DD-PBE0 on HSE06 geometries predicts that Ir on In's site in bixbyite In2O3 [Ia-3] (charge +1, spin 1/2, on the In site with 6 O at a mean 2.18 Å, about Ci symmetry, nucleus: In with 6 O at 2.13 to 2.24 Å, 3.35 Å from the atom with the most spin, mean of 2 alike) (remark: the isotropic part lacks core polarization) has an isotropic ¹¹⁵In hyperfine coupling a of -16.2 MHz and an axial ¹¹⁵In hyperfine coupling b (A∥ = a + 2b) of 0.32 MHz.